According to r²SCAN, tetragonal BaCo₂Ge₂ (space group I4/mmm) has a mean atomic volume of 19.6 Å^3/atom.
At the LDA level, tetragonal Cu₂NiPt (space group I4/mmm) shows a mean density of states in a window of roughly ±0.2 eV centred on E_F of 1.224 states/eV per atom and an energy difference ΔE with respect to the P4/mmm phase of 5.40 meV atom⁻¹.
According to PBEsol, tetragonal Al₂Co₃Cu (space group P4mm) (ε_biax = -3% in the (001) plane) (remark: without LO-TO splitting) has a highest optical phonon frequency at Γ of 350 cm⁻¹.
According to HSE06, SrO2 (space group Immm) (at 5 GPa) has a longest Sr–X distance (X = first-shell neighbor) of 2.527 Å and a dilatation ΔV/V of -5.357 %.
According to r²SCAN, SrMgZn2Si2 (space group C2/m) has a mean density of states in a window of roughly ±0.4 eV centred on E_F of 0.161 states/eV per atom.
At the r2SCAN+SOC level, orthorhombic GeHf (space group Cmcm) shows a mean density of states in a window of roughly ±0.2 eV centred on E_F of 0.287 states/eV per atom.
At the r2SCAN+rVV10 level, monoclinic Se₃SnTe₃Zr₂ (space group Cm) shows a wavenumber of the lowest-lying optical phonon at the Brillouin zone centre (negative if imaginary) of 38.69 cm⁻¹.
At the optB88-vdW level, Ti2NbSb (space group P4/mmm) shows a mean density of states in a window of roughly ±0.2 eV centred on E_F of 0.825 states/eV per atom and a ⟨v_F⟩ of 3.053 10⁵ m/s.
According to HSEsol, Ca2In3GaTe8 (space group Pm) has a calculated electronic band gap of 1.33 eV.
At the PET-OMAD-S (machine-learned potential) level, In3Ga (space group Pm-3m) (on the lattice of Mg3Ga) shows a wavenumber of the lowest-lying optical phonon at the Brillouin zone centre (negative if imaginary) of 69.28 cm⁻¹.
According to HSE06, monoclinic BeBiSbSi (space group Cc) has a mean atomic volume of 25.6 Å^3/atom.
At the HISS level, cubic InLa₇ (space group Fm3̄m) shows a Poisson's ratio (Voigt–Reuss–Hill average) of 0.309, a longitudinal wave velocity of the polycrystalline aggregate of 2.662 km/s, a polycrystalline shear wave velocity of 1.400 km/s and a Debye temperature (elastic) of 140.7 K.
According to r²SCAN, hexagonal B₄Ta (space group P6₃/mmc) has a phonon contribution to the basal-plane electrical resistivity at 300 K of 29.36 μΩ·cm, a ρ_c (phonon-limited, 300 K) of 7.143 μΩ·cm, an electron-phonon interaction constant lambda of 0.488 and an average distance an electron travels between collisions at 300 K of 7.864 nm.
At the r²SCAN level, rhombohedral MgPb₄S₅ (space group R3̄m) (in the unit cell of Pb₄CdS₅) (remark: without LO-TO splitting) shows a highest optical phonon frequency at Γ of 278 cm⁻¹.
At the GFN1-xTB (tight binding) level, tetragonal PbSe₂ (space group I4/mcm) (at 0.5 GPa) (remark: without LO-TO splitting) shows a highest optical phonon frequency at Γ of 303 cm⁻¹.
According to PET-OMat-S (machine-learned potential), AlBN2 (space group R3m) (-1.5% uniaxial strain along [0001]) has an E_strain of 3.967 meV atom⁻¹ and an applied uniaxial stress (σ > 0 for tension) of -10.10 GPa.